1. YMgCu4 in F-43m, cubic, (111) surface orientation, in-plane transport direction orthogonal to [10-1], no grain boundaries, purely diffuse surface scattering: r2SCAN + a Boltzmann size-effect model (remark: not checked against measurements; its bulk resistivity comes from a calculation that missed its lab check) ρ_film (5 nm, 295 K) 27.1 μΩ cm, ρ_film (10 nm, 295 K) 20.0 μΩ cm, ρ_film (20 nm, 295 K) 16.5 μΩ cm
2. Si–N bond-breaking reaction between HF2⁻ and a cluster mimicking silicon nitride (Si(NHSiH3)(OH)2-NHSiH3) under aqueous conditions, 3 additional explicit H₂O, etchant at 1 mol L⁻¹, associative reaction path: LC-ωPBE-D3(BJ)/SMD//B3LYP-D4 (remark: this method missed its lab check) free energy of the pre-reaction complex with respect to the isolated reactants at 25 °C 14.3 kJ/mol, G_rel of the 1st TS (forming Si–F bond, 25 °C, zero at separated reactants) 58.8 kJ/mol, Gibbs free energy change for forming the intermediate adduct from the separated reactants at 25 °C 8.5 kJ/mol, Gibbs energy at 25 °C of the second transition state, where the silicon–nitrogen bond breaks, referenced to infinitely separated reactants 16.9 kJ/mol, G(product complex) − G(separated reactants) at 25 °C -4.9 kJ/mol
3. Mo(110) with half a monolayer of O adsorbed at three-fold hollows in a (2×1) pattern, surface Mo atom (bonded to O, H and 10 Mo; 1.2 Å below the adsorbate-free surface's top heavy atom; one of 2 alike) beside the adsorbed product of the step H2 → H* + H* (H2 dissociates at a bond to H), surface coverage 0.89 nm⁻²: PBEsol ΔSCF on r2SCAN+rVV10 geometries (remark: the product may have lower forms) Mo 3d5/2 core-electron binding energy (CEBE) from E_F on a scale anchored to one measured line 228.02 eV, ΔBE(Mo 3d5/2) vs. the substrate peak 0.12 eV
4. borosilicate glass with four B to 15 Si (modelled as Si30B8O72), reaction B-O + H2O → B-OH + H-O of one molecule with one B-O bond, at one 1.37 Å bond picked for a low product, with the attacked B bonded to 3 O, and the leaving O to 2 B at an angle of 130° to the bond: PBE0-D3(BJ) on r2SCAN+rVV10 geometries (remark: barely checked against measurements; the glass is a bond-switching model; probably about 0.2 eV too low, to judge by coupled cluster on molecules) saddle-point energy (isolated molecule + pristine glass taken as zero) 0.51 eV, activation barrier ΔE‡ referenced to the molecule's most stable precursor state at the bond 0.93 eV
5. single Ag atom on free-standing ML h-BN with an B-rich 5-7 tilt grain boundary (B-B bonds, misorientation 21.8°): r2SCAN+rVV10 (remark: this method missed its lab check) binding energy at the global-minimum site with respect to the free atom, positive if bound 0.71 eV, penetration transition-state energy vs. free atom 4.74 eV, energy of the Ag atom at its global minimum site, bulk Ag as reference 2.45 eV, energy of the penetration transition state referenced to bulk Ag 7.90 eV, energy relative to an adatom on the pristine sheet at its deepest site -0.42 eV, energy difference between the penetration transition state and an adatom on the pristine sheet, positive if the transition state is higher 5.03 eV
6. reaction 1/2 [CoCl2]2(g) + 5/2 SiH3N(CH3)2(g) → CoSi2(s) + 1/2 SiCl4(g) + 5/2 HN(CH3)2(g) + 5/2 H2(g): ωB97M-V with measured sublimation enthalpies and rev-vdW-DF2's formation energy of the solid (remark: this method missed its lab check) ΔH_298K for the reaction -2.72 eV
7. monoclinic hafnium oxide, defect pair of substitutional N on the O site and H at an interstitial site, charge -1, spin 1/2, on the O site with 3 Hf at a mean 2.08 Å, about C1 symmetry, nucleus: Hf with 7 O at 2.08 to 2.25 Å, 3.26 Å from the atom with the most spin: r2SCAN on HSE06 geometries (remark: hardly checked against measurements for such a metal; this charge is never the stable one; the orbital term is left out, and may be large; the isotropic part lacks core polarization) A_iso(¹⁷⁷Hf) -27.9 MHz, dipolar ¹⁷⁷Hf hyperfine coupling constant T (A∥ = a_iso + 2T) 4.76 MHz
8. In-Ga-O in the amorphous phase (In:Ga at. ratio 1:1), Ga atom (with a share of the trapped electrons; neighbours O at 1.89, 1.93 and 1.96 Å; nearest metal In at 2.77 Å; 1.69 Å from the defect) at an O vacancy holding one H (charge -1; as H on metal; the missing O was bonded to 3 In and 1 Ga; nearest metals Ga at 1.7 Å, In at 1.8 Å, In at 2.5 Å, Ga at 3.6 Å and Ga at 3.7 Å): r2SCAN (remark: such values missed their lab check; a learned potential made the glass; metals trap two of the electrons, and in HSE06 such forms are almost never as stable as charge +1) ⁷¹Ga QCC (C_Q) -26.5 MHz, EFG tensor asymmetry 0.12
9. anatase TiO2 with 2 In for Ti and 1 O vacancy in 16 formula units, lowest arrangement found, stress-free, space group Pm, the ideal anatase cell's axes a ≤ b: LDA (remark: not checked against measurements; includes local shifts around the defects) mean Ti polar displacement ⟨u_a⟩ 0.000 Å, mean polar off-centring of titanium along the b axis 0.014 Å, average polar displacement of Ti along c 0.025 Å, ionic polarization calculated from formal charges 4.3 μC/cm2
10. an O vacancy near the interface of amorphous SiO2 on amorphous InGaZnO4 (model 2), 3.2 Å into the amorphous InGaZnO4 from interface 1, at a site bonded to 2 Ga + 1 Zn: TASK (remark: one site in one model; a metastable level in HSE06; the glass itself may hold the carrier; a nearby site is lower; a lower state of another sort isn't counted; not converged with the cell's size; a lower structure may be missing; the same calculation in HSE06 missed its lab check) E_t − E_v (+2/+1), a-InGaZnO4 1.82 eV
11. one Co atom on free-standing monolayer 1H-WSe2 with two neighbouring empty Se columns, where it lands: r2SCAN+rVV10 (remark: this method missed its lab check) out-of-plane distance from the center plane of the sheet 1.45 Å
12. isolated slab with 5 metal-atom layers built from bulk ferroelectric Pca21 Hf0.5Zr0.5O2 in the (111) orientation, polar c axis, layer-by-layer Hf/Zr ordering, 1 adsorbed NH3 per face per 45 Å² surface unit cell: PBEsol on r2SCAN+rVV10 geometries (remark: not checked against measurements; includes the effect of the field from its faces' net charge) slab energy in excess of the bulk crystal and free NH3 at 0 K, divided by the total area of both surfaces 0.867 J m⁻², total energy referenced to the bulk monoclinic (P21/c) crystal and isolated NH3 molecules at T = 0 K 300.9 meV per cation, ΔE per adsorbed NH3 with respect to the clean film (negative when adsorption is favored) -1.369 eV
13. gas-phase reaction AlH2(Me-amd) → AlH2 + Me-amd, Me-amd: N,N'-dimethylacetamidinate: PBE0-D3(BJ) (remark: not checked against measurements) enthalpy change for the reaction at 298 K 483.9 kJ/mol, entropy change on reaction at a temperature of 298 K and a pressure of 1 bar 172 J/(mol K)
14. rs-Al0.67Sc0.33N with 18.8% Si and 6.25% charge-compensating vacancies on the cation sites, no applied stress, one SQS realization with cell contents Al20Sc16Si9N48: r2SCAN+rVV10 effective coordination number (ECN) of Al 5.6, mean bond length of aluminum atoms 2.042 Å, effective coordination number (ECN) of Sc 5.6, mean bond length of scandium atoms 2.166 Å, effective coordination number (ECN) of Si 4.4, mean bond length of silicon atoms 1.846 Å
15. monoclinic (P21/c) ZrO2 with Al on 6.25% of the cation sites and compensating vacancies on 1.56% of the O sites, clamped to the polar phase's (001) plane at -1% biaxial strain, in its own lowest orientation, one quasi-random Zr30Al2O63 cell: r2SCAN (remark: not checked against measurements) shortest cell edge in the pseudocubic setting 5.004 Å, intermediate edge length of the pseudocubic cell 5.223 Å, longest pseudocubic lattice constant 5.348 Å
16. wurtzite Al0.67Sc0.33N with Ca on 4.17% of the cation sites and O on 4.17% of the anion sites, stress-free, one quasi-random Al30Sc16Ca2N46O2 cell, single domain: PBEsol (remark: not checked against measurements) elastic tensor component C11 281 GPa, elastic tensor component C12 152 GPa, elastic tensor component C13 129 GPa, elastic tensor component C33 160 GPa, elastic tensor component C44 99 GPa